Calculated properties

At the r2SCAN meta-GGA level, a Zn atom (bonded to 4 O; 3.07 Å from the defect) at interstitial H (charge -1; as H on metal; nearest metals Ga at 1.5 Å, In at 2.3 Å, Zn at 2.5 Å, Zn at 2.5 Å and Zn at 3.1 Å) in amorphous In-Ga-Zn-O (In:Ga:Zn = 1:1:4) (remark: such values missed their lab check; a learned potential made the glass; usually not the lowest form at this charge; includes a lasting rearrangement of the glass) shows an electric quadrupole interaction constant C_Q(⁶⁷Zn) of -24.0 MHz and an asymmetry parameter of the nuclear quadrupole interaction of 0.74.
At the r2SCAN meta-GGA level, silicon nitride (Si3N4) (P6_3/m, hexagonal) (isostructural with β-Si3N4, uniaxial deformation normal to the (10-10) plane, Poisson contraction not allowed) shows a length of the most stretched Si–N bond at 0% tensile strain of 1.734 Å, a length of the most stretched Si–N bond at 1.2% tensile strain of 1.745 Å, a length of the most stretched Si–N bond at 3% tensile strain of 1.764 Å, a length of the most stretched Si–N bond at 6% tensile strain of 1.798 Å, a length of the most stretched Si–N bond at 9% tensile strain of 1.838 Å and a length of the most stretched Si–N bond at 12% tensile strain of 1.887 Å.
According to r²SCAN+rVV10, the reaction Mo(NMe2)4 → C8H23MoN4* + H* (by C-H scission; Mo(NMe2)4 = tetrakis(dimethylamido)molybdenum) at a full inhibitor layer of acetylacetone (enol) (bound by Hacac → C5H7O2* + ½ H2; 2.7 per nm²) on clean W(110) surface (supercell area of 1.48 nm²) (remark: not checked against measurements) has a transition-state level, with the zero of energy at the separated reactants of 0.99 eV, a surface reaction barrier starting from the adsorbed state of 1.73 eV and a shift of the transition-state energy by the inhibitor, inhibited less uninhibited surface, each at its best site of 5.38 eV.
According to HSE06 hybrid DFT, substitutional Co in silicon (Si) (charge -1, spin 1, about Cs symmetry, nucleus: Si with 1 Co at 2.33 Å and 3 Si at 2.34 to 2.37 Å, 2.33 Å from the atom with the most spin) has a local spin population from Voronoi analysis of -0.144 electrons, a PAW-sphere s spin population of the atom of -0.015 electrons, a p-projected spin magnetization within the atom's PAW sphere of -0.076 electrons and a d-orbital spin population in the atom's PAW sphere of 0.004 electrons.
At the harmonic transition-state theory on rev-vdW-DF2 level, MoO2Cl_ads → MoO2_ads + Cl_ads on silicon-terminated Mo3Si(110) (remark: this method missed its lab check on barriers) shows a log₁₀ of the forward rate constant kf (s⁻¹) at 200 °C of 9.1, a log₁₀ of the forward rate constant kf (s⁻¹) at 300 °C of 9.8, a log₁₀ of the forward rate constant kf (s⁻¹) at 400 °C of 10.2 and a log10(k_rev/s⁻¹) at 300 °C, per site at unit coverages of 9.0.
According to DFT (PBEsol), oxygen-deficient In-doped rutile TiO2 (2 Ti-site In and 1 O vacancy in 12 f.u.) (lowest arrangement found, stress-free, space group Pm, the ideal rutile cell's axes a ≤ b, single domain at 0 K and fixed strain) (remark: the same calculation in r2SCAN+rVV10 missed its lab check; the rutile cell can't hold a distortion that may lower it; the cell is polar, so this may be a frozen ferroelectric's response; undoped rutile TiO2 comes out much too soft) has a smallest eigenvalue of the static dielectric tensor of 24.7, a middle principal value of the diagonalised static permittivity tensor of 73.3 and a maximum static dielectric eigenvalue ε_max of 74.5.
According to transition-state theory on PBE0-D3(BJ), the gas-phase reaction HfMe4 + H2S → HfMe3(SH) + CH4 (remark: not checked against measurements; the barrier from the reactants' complex may be much higher) has a log10 of the reaction frequency per molecule (s⁻¹) in 100 Pa of co-reactant at 200 °C of 1.3, a log10 of the reaction frequency per molecule (s⁻¹) in 100 Pa of co-reactant at 300 °C of 1.6 and a log10 of the reaction frequency per molecule (s⁻¹) in 100 Pa of co-reactant at 400 °C of 1.9.
At the r2SCAN meta-GGA level, the jump of one host Pt atom into a neighboring Pt vacancy in PtSi (Pnma) (2.9 Å jump with fractional vector 0.01, -0.5, -0.38) (remark: not checked against measurements; the crystal distorts easily, so it may depend on the cell) shows a migration barrier of 1.66 eV.
At the HSE06 ΔSCF on r²SCAN+rVV10 geometries level, a Cl atom (bonded to Al; accepting 2 H bonds from O; one of 2 alike) of intact adsorbed AlMeCl2 on hydroxylated α-Al2O3(0001), with 15.3 bridging OH per nm² (coverage 0.73 per nm²) (remark: not checked against measurements) shows a core-level Cl 2p3/2 binding-energy shift (relative to Cl bonded to Al in gaseous AlMeCl2) of -2.52 eV.
At the RPBE//r²SCAN+rVV10 level, the reaction Cl(g) + H* → HCl(g) (abstraction by a radical) at a surface Si atom on Si(001)-2x1:H (surface supercell of 2.36 nm²) (remark: r2SCAN+rVV10 missed its lab check on barriers; no saddle was found; the barrier from the intact adsorbed state is unknown; the path is probably at a poor site) shows an overall reaction barrier, maximum energy rise from any state to a subsequent state, including product desorption of 0.00 eV.
At the transition-state theory on r²SCAN+rVV10 level, the reaction Si-O + H2O → Si-OH + H-O of one molecule with one Si-O bond in La2Si2O7 in the amorphous state (reaction at Si in 4-fold O coordination, cleaving a representative 1.59 Å bond to O that is linked to 1 Si and 2 La at 95° and 119° to the cleaved bond) (remark: not checked against measurements; a learned potential made the glass; other bonds change too; the attacked bond doesn't fully break; no tunnelling or back reaction) shows a decadic logarithm of the kinetic prefactor in s⁻¹ with the zero-point vibrational term at 25 °C of 14.6, a decadic logarithm of the kinetic prefactor in s⁻¹ with the zero-point vibrational term at 400 °C of 13.8 and a decadic logarithm of the kinetic prefactor in s⁻¹ with the zero-point vibrational term at 900 °C of 13.5.
At the DFT (PBEsol) level, a (001)-stacked superlattice of perovskite-structured SrTiO3 and BaTiO3 (2 and 2 cation planes in turn, stress-free, space group Cm, pseudocubic axes a ≤ b) (remark: the same calculation in r2SCAN+rVV10 missed its lab check; the cell is polar, so this may be a frozen ferroelectric's response; its symmetry isn't settled; omits the quantum motion that keeps real SrTiO3 non-polar) shows a frequency of the a-polarised soft phonon of 118 cm-1, a soft phonon frequency for polarization along b of 118 cm-1, a soft TO mode frequency for E ∥ c of 116 cm-1, a soft-mode dielectric strength normalised to the sum over all polar phonons (E ∥ a) of 0.40, a relative weight of the soft mode in the phonon part of the permittivity (E ∥ b) of 0.40 and a proportion of the ionic dielectric response along c arising from the soft phonon of 0.13.
At the CCSD(T)//ωB97X-D3(BJ) level, the gas-phase abstraction CuI + H → Cu + HI (remark: the same calculation in ωB97M-V missed its lab check on transition metals' reaction enthalpies) shows a molar reaction enthalpy ΔrH at T = 298 K of -20.4 kJ mol⁻¹.
At the HSE06 ΔSCF on r²SCAN geometries level, the metal atom (of those within 4 Å) whose 1s level changes most at interstitial H (charge +1) in amorphous In-Ga-Zn-O (In:Ga:Zn = 5:1:3) (remark: not checked against measurements; a learned potential made the glass; without the cell's charged background, about 0.2 eV higher per unit of positive charge; some sites include a lasting rearrangement of the glass) shows an average In 3d binding energy shift for 8 sites occupied by In, with respect to the In average in the defect-free film of 0.28 eV, a minimum In 3d core-level binding-energy shift over 8 In sites (relative to the In mean in the defect-free film) of -0.15 eV, an In 3d binding energy minus its mean over In atoms in the defect-free film, highest of 8 sites where the atom in question is In of 0.82 eV, an In 3d ⟨ΔEb⟩ over the 5 sites with bonds to 5 O (zero at the mean In binding energy of the film without defects) of 0.32 eV and an In 3d ⟨ΔEb⟩ over the 3 sites with bonds to 6 O (zero at the mean In binding energy of the film without defects) of 0.21 eV.
According to ωB97M-V/SMD//B3LYP-D4, the aqueous cleavage of the Zn-O bond of Zn(OH)(H2O)2-OSn(OH)3 (a cluster model of an oxide of In, Ga, Zn or Sn, such as IGZO or ITO) by acid hydrolysis with H3O⁺ (3 additional explicit water molecules, 1 M etchant, hydrolysis) (remark: this method missed its lab check; a structure keeps a stray imaginary mode; the metal has fewer neighbors than in many solids, so may react far more easily than its film; the metal may hold too few waters; ωB97M-V's barriers on metals are below measured ones; forms with a further bridge, which can be much lower, were left out) has an activation free energy at 25 °C (largest rise from the reactants or any earlier minimum) of 35.3 kJ mol⁻¹ and a log10 of the Eyring rate constant per bond (s⁻¹) at 25 °C and 1 M etchant of 6.6.
At the HSE06 on r²SCAN geometries level, a Zn atom (neighbours O at 1.92, 1.96, 1.99 and 2.20 Å; H at 1.68 Å; nearest metal Ga at 2.99 Å; 1.68 Å from the defect) at interstitial H (charge 0; as H on metal; nearest metals Zn at 1.7 Å, Ga at 2.1 Å, Ga at 2.6 Å, In at 2.9 Å and In at 3.3 Å) in amorphous InGaZnO4 (cooled at 3 K/ps) (remark: a learned potential made the glass; the structure isn't a minimum in HSE06; this form is never the stable one in HSE06) shows an integrated s spin density within the atom's PAW sphere of -0.013 electrons, a p-projected spin density integrated over the atomic PAW sphere of -0.001 electrons and a d-orbital spin population in the atom's PAW sphere of 0.093 electrons.
According to DFT-LDA, charge-compensated Y/Sc co-doped polar orthorhombic HfO2 (Pca2_1) with Y on 3.12% and Sc on 3.12% of cation sites and vacancies on 1.56% of O sites (cell and ions relaxed to zero stress, single Hf30YScO63 SQS cell) (remark: not checked against measurements) has an average ion-clamped dielectric constant ε∞ of 5.10.
According to r²SCAN+rVV10//rev-vdW-DF2, the reaction SiBr3I* → SiBr2I* + Br* on Si-terminated TaSi2(10-12) (remark: the same calculation in rev-vdW-DF2 missed its lab check) has an activation barrier relative to the adsorbed reactant of 0.48 eV and an apparent activation barrier, referenced to the gas-phase reactant of -0.07 eV.
At the optB88-vdW//rev-vdW-DF2 level, the reaction MoHCp(CO)2* → MoH(CO)2* + (Cp)* on Mo(110) (remark: this method puts whole depositions too far uphill) shows a ΔE of reaction with adsorbates at infinite separation of 0.32 eV.
At the r²SCAN+rVV10 level, lone Ca atom on a substrate-free h-BN monolayer with a four-atom hole left by taking out one N and its three nearest neighbours (remark: this method missed its lab check) shows an E_bind at the most favourable binding site, free-atom reference, positive when bound of 9.39 eV, an energy at the most stable site relative to bulk Ca of -7.15 eV and a most favourable site energy, adatom on the perfect sheet taken as zero of -9.19 eV.
According to r2SCAN meta-GGA, an In atom (bonded to 6 O at 2.10 to 2.55 Å) in amorphous In-Ga-Zn-O (In:Ga:Zn = 2:1:1) (quenched, defect-free, sample ID 5) (remark: such values missed their lab check, which had only other elements; a learned potential made the glass) has a C_Q(¹¹⁵In) of -100 MHz and an asymmetry parameter of the nuclear quadrupole interaction of 0.74.
According to PBE0-D3(BJ)//ωB97X-D3(BJ), the gas-phase ion-pair formation e⁻ + TeMe(NCO) → Te(NCO)⁻ + CH3⁺ + e⁻ (remark: not checked against measurements) has a thermodynamic threshold energy at 0 K of 9.82 eV.
According to r²SCAN-D4//ωB97X-D3(BJ), Mo⁺ production in the gas phase through e⁻ + MoCl → Mo⁺ + Cl + 2e⁻ (remark: not checked against measurements) has a thermodynamic threshold energy at 0 K of 11.25 eV.
According to ωB97M-V/SMD//B3LYP-D4, F⁻-induced Si–Si bond scission in the silicon model cluster Si(SiH3)2(OH)–SiH3 in water (4 additional explicit water molecules, 1 M etchant, associative mechanism) (remark: this method missed its lab check) has a reactant-complex free energy at 25 °C, referenced to the free reactants of 18.4 kJ mol⁻¹, a Gibbs energy of activation Δ‡G for TS1 measured from the isolated reactants (formation of the Si-F bond, 25 °C) of 46.1 kJ mol⁻¹, a ΔG of the adduct intermediate with respect to the separate reactants at 25 °C of 21.9 kJ mol⁻¹, a G_TS2 − ΣG(isolated reactants) at 25 °C (cleavage of the Si–Si bond and transfer of H) of 64.5 kJ mol⁻¹ and a ΔG of the product complex vs. separated reactants (25 °C) of -63.9 kJ mol⁻¹.